[revPBE+D3(BJ)] CsCl-type AuMg, uniaxial strain ε = +3.6% along [001] (remark: doubtful): energy relative to the unstrained cell = 2.181 meV/atom